DFT results

amorphous In-Ga oxide (In:Ga = 1:1), In atom (neighbours O at 2.07, 2.10, 2.10, 2.29, 2.32 and 2.55 Å; nearest metal Ga at 3.18 Å; 4.02 Å from the defect) at an O vacancy (charge +1; the missing O was bonded to 3 Ga; nearest metals Ga at 1.8 Å, Ga at 2.0 Å, Ga at 2.5 Å, In at 3.4 Å and Ga at 3.9 Å) / LAK on r²SCAN geometries (remark: not checked against measurements; a learned potential made the glass; it may ionize in a larger cell; the isotropic part lacks core polarization; this form is never the stable one in HSE06) / isotropic ¹¹⁵In HFCC: 140 MHz / smallest-magnitude principal value of the ¹¹⁵In hyperfine tensor: 135 MHz / ¹¹⁵In A-tensor principal value (middle by absolute value): 135 MHz / ¹¹⁵In HFCC (largest-magnitude principal component): 150 MHz
melt-quenched amorphous InGaZnO4 (quench rate 3 K/ps), In atom (neighbours O at 2.05, 2.09, 2.18, 2.21 and 2.30 Å; nearest metal In at 3.32 Å; 5.6 Å from the defect) at an O vacancy (charge +1; the missing O was bonded to 2 In and 1 Zn; nearest metals In at 2.0 Å, In at 2.1 Å, Zn at 2.1 Å, Ga at 2.9 Å and Zn at 3.4 Å) / DFT (r2SCAN) (remark: not checked against measurements; a learned potential made the glass; this method's Ga and In couplings were 30 to 70% too small in two measured radicals; the isotropic part lacks core polarization; this form is never the stable one in HSE06) / isotropic ¹¹⁵In HFCC: 142 MHz / smallest-magnitude principal value of the ¹¹⁵In hyperfine tensor: 139 MHz / ¹¹⁵In A-tensor principal value (middle by absolute value): 139 MHz / ¹¹⁵In HFCC (largest-magnitude principal component): 148 MHz
amorphous In-Zn-O with In:Zn = 2:1, In atom (neighbours O at 2.08, 2.08, 2.10 and 2.24 Å; nearest metal Zn at 3.18 Å; 1.9 Å from the defect) with the most spin in its sphere at an O vacancy (charge +1; the missing O was bonded to 3 In; nearest metals In at 1.9 Å, In at 2.1 Å, In at 2.2 Å, Zn at 3.5 Å and Zn at 3.6 Å) / DFT (r2SCAN) (remark: not checked against measurements; a learned potential made the glass; the structure isn't a minimum in HSE06; it may ionize in a larger cell; this method's Ga and In couplings were 30 to 70% too small in two measured radicals; the isotropic part lacks core polarization; this form is never the stable one in HSE06) / isotropic ¹¹⁵In HFCC: 1983 MHz / smallest-magnitude principal value of the ¹¹⁵In hyperfine tensor: 1923 MHz / ¹¹⁵In A-tensor principal value (middle by absolute value): 1928 MHz / ¹¹⁵In HFCC (largest-magnitude principal component): 2100 MHz
a-InGaZnO (In:Ga:Zn = 1:3:6), In atom (neighbours O at 2.06, 2.09, 2.15, 2.15 and 2.20 Å; nearest metal Zn at 2.97 Å; 5.11 Å from the defect) at an O vacancy holding one H (charge 0; as H on metal; the missing O was bonded to 1 In, 2 Ga and 1 Zn; nearest metals Ga at 1.7 Å, Ga at 1.9 Å, Zn at 1.9 Å, In at 2.6 Å and Ga at 3.2 Å) / HSE06 on r²SCAN geometries (remark: not checked against measurements; a learned potential made the glass; this method's Ga and In couplings were 30 to 70% too small in two measured radicals; the isotropic part lacks core polarization; this form is never the stable one in HSE06) / isotropic ¹¹⁵In HFCC: 67.0 MHz / smallest-magnitude principal value of the ¹¹⁵In hyperfine tensor: 63.9 MHz / ¹¹⁵In A-tensor principal value (middle by absolute value): 64.4 MHz / ¹¹⁵In HFCC (largest-magnitude principal component): 72.7 MHz
a-InGaZnO (In:Ga:Zn = 1:1:2), In atom (neighbours O at 2.13, 2.16, 2.18, 2.18 and 2.23 Å; nearest metal Zn at 2.92 Å; 2.5 Å from the defect) at an O vacancy (charge +1; the missing O was bonded to 2 In and 2 Zn; nearest metals In at 2.0 Å, Zn at 2.0 Å, In at 2.5 Å, Zn at 2.6 Å and Zn at 3.5 Å) / LAK on r²SCAN geometries (remark: not checked against measurements; a learned potential made the glass; the isotropic part lacks core polarization; this form is never the stable one in HSE06) / isotropic ¹¹⁵In HFCC: -30.7 MHz / smallest-magnitude principal value of the ¹¹⁵In hyperfine tensor: -29.4 MHz / ¹¹⁵In A-tensor principal value (middle by absolute value): -31.0 MHz / ¹¹⁵In HFCC (largest-magnitude principal component): -31.8 MHz
a-InGaZnO (In:Ga:Zn = 2:1:2), In atom (neighbours O at 2.07, 2.12, 2.13, 2.15 and 2.21 Å; nearest metal Ga at 3.16 Å; 6.45 Å from the defect) at an O vacancy holding one H (charge 0; as H on metal; the missing O was bonded to 1 In, 1 Ga and 1 Zn; nearest metals Ga at 1.8 Å, Zn at 1.9 Å, In at 2.7 Å, Zn at 3.0 Å and Zn at 3.3 Å) / LAK on r²SCAN geometries (remark: not checked against measurements; a learned potential made the glass; it may ionize in a larger cell; the isotropic part lacks core polarization; this form is never the stable one in HSE06) / isotropic ¹¹⁵In HFCC: 130 MHz / smallest-magnitude principal value of the ¹¹⁵In hyperfine tensor: 125 MHz / ¹¹⁵In A-tensor principal value (middle by absolute value): 125 MHz / ¹¹⁵In HFCC (largest-magnitude principal component): 139 MHz
a-InGaZnO (In:Ga:Zn = 10:1:1), In atom (neighbours O at 2.15, 2.16, 2.17 and 2.17 Å; nearest metal In at 3.24 Å; 1.95 Å from the defect) with the most spin in its sphere at an O vacancy (charge +1; the missing O was bonded to 3 In; nearest metals In at 2.0 Å, In at 2.2 Å, In at 2.3 Å, In at 3.1 Å and In at 3.6 Å) / LAK on r²SCAN geometries (remark: not checked against measurements; a learned potential made the glass; it may ionize in a larger cell; the isotropic part lacks core polarization; this form is never the stable one in HSE06) / isotropic ¹¹⁵In HFCC: 2506 MHz / smallest-magnitude principal value of the ¹¹⁵In hyperfine tensor: 2427 MHz / ¹¹⁵In A-tensor principal value (middle by absolute value): 2432 MHz / ¹¹⁵In HFCC (largest-magnitude principal component): 2659 MHz
a-InGaZnO (In:Ga:Zn = 4:1:1), In atom (neighbours O at 2.05, 2.11, 2.14, 2.23 and 2.26 Å; nearest metal In at 3.14 Å; 2.35 Å from the defect) at an O vacancy (charge +1; the missing O was bonded to 4 In; nearest metals In at 2.2 Å, In at 2.2 Å, In at 2.3 Å, In at 2.7 Å and In at 3.8 Å) / HSE06 on r²SCAN geometries (remark: not checked against measurements; a learned potential made the glass; it may ionize in a larger cell; this method's Ga and In couplings were 30 to 70% too small in two measured radicals; the isotropic part lacks core polarization; this form is never the stable one in HSE06) / isotropic ¹¹⁵In HFCC: 387 MHz / smallest-magnitude principal value of the ¹¹⁵In hyperfine tensor: 374 MHz / ¹¹⁵In A-tensor principal value (middle by absolute value): 375 MHz / ¹¹⁵In HFCC (largest-magnitude principal component): 411 MHz
a-InGaZnO (In:Ga:Zn = 5:1:6), In atom (neighbours O at 2.05, 2.05 and 2.14 Å; nearest metal Zn at 3.34 Å; 1.96 Å from the defect) with the most spin in its sphere at an O vacancy holding one H (charge 0; as H on metal; the missing O was bonded to 2 In and 2 Zn; nearest metals In at 2.0 Å, Zn at 2.0 Å, In at 2.2 Å, Zn at 2.7 Å and Ga at 3.6 Å) / DFT (r2SCAN) (remark: not checked against measurements; a learned potential made the glass; this method's Ga and In couplings were 30 to 70% too small in two measured radicals; the isotropic part lacks core polarization; this form is never the stable one in HSE06) / isotropic ¹¹⁵In HFCC: 4655 MHz / smallest-magnitude principal value of the ¹¹⁵In hyperfine tensor: 4538 MHz / ¹¹⁵In A-tensor principal value (middle by absolute value): 4541 MHz / ¹¹⁵In HFCC (largest-magnitude principal component): 4885 MHz
amorphous In-Zn-O with In:Zn = 5:1, In atom (neighbours O at 2.09, 2.11, 2.13, 2.13 and 2.16 Å; nearest metal In at 3.28 Å; 4.83 Å from the defect) at an O vacancy (charge +1; the missing O was bonded to 1 In and 2 Zn; nearest metals In at 1.7 Å, Zn at 2.1 Å, Zn at 2.7 Å, In at 3.6 Å and In at 3.6 Å) / LAK on r²SCAN geometries (remark: not checked against measurements; a learned potential made the glass; the isotropic part lacks core polarization; this form is never the stable one in HSE06) / isotropic ¹¹⁵In HFCC: 93.0 MHz / smallest-magnitude principal value of the ¹¹⁵In hyperfine tensor: 88.0 MHz / ¹¹⁵In A-tensor principal value (middle by absolute value): 88.0 MHz / ¹¹⁵In HFCC (largest-magnitude principal component): 102 MHz
amorphous In-Zn-O with In:Zn = 1:2, In atom (neighbours O at 2.03, 2.13, 2.16 and 2.54 Å; nearest metal Zn at 3.02 Å; 1.86 Å from the defect) with the most spin in its sphere at an O vacancy (charge +1; the missing O was bonded to 4 In; nearest metals In at 1.9 Å, In at 2.0 Å, In at 2.5 Å, Zn at 2.9 Å and In at 3.0 Å) / HSE06 on r²SCAN geometries (remark: not checked against measurements; a learned potential made the glass; it may ionize in a larger cell; this method's Ga and In couplings were 30 to 70% too small in two measured radicals; the isotropic part lacks core polarization; this form is never the stable one in HSE06) / isotropic ¹¹⁵In HFCC: 2820 MHz / smallest-magnitude principal value of the ¹¹⁵In hyperfine tensor: 2752 MHz / ¹¹⁵In A-tensor principal value (middle by absolute value): 2754 MHz / ¹¹⁵In HFCC (largest-magnitude principal component): 2955 MHz
amorphous In-Zn-O with In:Zn = 1:3, In atom (neighbours O at 2.09, 2.10, 2.16, 2.17 and 2.18 Å; H at 2.03 Å; nearest metal Zn at 2.99 Å; 2.03 Å from the defect) at an O vacancy holding two H (charge +1; as two H on metals; the missing O was bonded to 2 In and 2 Zn; nearest metals Zn at 1.8 Å, Zn at 2.4 Å, In at 2.5 Å, In at 2.6 Å and Zn at 2.7 Å) / LAK on r²SCAN geometries (remark: a learned potential made the glass; the structure isn't a minimum in HSE06; the isotropic part lacks core polarization; this form is never the stable one in HSE06) / isotropic ¹¹⁵In HFCC: -73.0 MHz / smallest-magnitude principal value of the ¹¹⁵In hyperfine tensor: -36.0 MHz / ¹¹⁵In A-tensor principal value (middle by absolute value): -90.0 MHz / ¹¹⁵In HFCC (largest-magnitude principal component): -93.0 MHz
amorphous In-Zn-O with In:Zn = 1:1, In atom (neighbours O at 2.09, 2.11, 2.11, 2.19 and 2.19 Å; nearest metal Zn at 3.00 Å; 2.99 Å from the defect) at interstitial H (charge 0; as H on metal; nearest metals Zn at 1.7 Å, Zn at 1.8 Å, In at 3.0 Å, In at 3.1 Å and Zn at 3.2 Å) / LAK on r²SCAN geometries (remark: a learned potential made the glass; the structure isn't a minimum in HSE06; the isotropic part lacks core polarization; this form is never the stable one in HSE06) / isotropic ¹¹⁵In HFCC: -51.6 MHz / smallest-magnitude principal value of the ¹¹⁵In hyperfine tensor: -50.0 MHz / ¹¹⁵In A-tensor principal value (middle by absolute value): -51.2 MHz / ¹¹⁵In HFCC (largest-magnitude principal component): -53.5 MHz
amorphous In-Ga-O with In:Ga = 1:5, In atom (neighbours O at 2.13, 2.13, 2.14, 2.20, 2.23 and 2.27 Å; nearest metal Ga at 2.99 Å; 2.83 Å from the defect) at interstitial H (charge 0; as H on metal; nearest metals Ga at 2.2 Å, In at 2.8 Å, Ga at 2.8 Å, Ga at 3.0 Å and Ga at 3.1 Å) / DFT (r2SCAN) (remark: a learned potential made the glass; the structure isn't a minimum in HSE06; this method's Ga and In couplings were 30 to 70% too small in two measured radicals; the isotropic part lacks core polarization; this form is never the stable one in HSE06) / isotropic ¹¹⁵In HFCC: -54.2 MHz / smallest-magnitude principal value of the ¹¹⁵In hyperfine tensor: -53.1 MHz / ¹¹⁵In A-tensor principal value (middle by absolute value): -53.3 MHz / ¹¹⁵In HFCC (largest-magnitude principal component): -56.0 MHz
a-InGaZnO (In:Ga:Zn = 3:1:2), In atom (neighbours O at 2.11, 2.12, 2.13, 2.19, 2.24 and 2.31 Å; nearest metal Ga at 3.01 Å; 2.66 Å from the defect) at interstitial H (charge 0; as H on metal; nearest metals Zn at 1.7 Å, In at 2.6 Å, In at 2.7 Å, Zn at 3.0 Å and Ga at 3.0 Å) / HSE06 on r²SCAN geometries (remark: a learned potential made the glass; the structure isn't a minimum in HSE06; this method's Ga and In couplings were 30 to 70% too small in two measured radicals; the isotropic part lacks core polarization; this form is never the stable one in HSE06) / isotropic ¹¹⁵In HFCC: -53.2 MHz / smallest-magnitude principal value of the ¹¹⁵In hyperfine tensor: -50.8 MHz / ¹¹⁵In A-tensor principal value (middle by absolute value): -52.1 MHz / ¹¹⁵In HFCC (largest-magnitude principal component): -56.7 MHz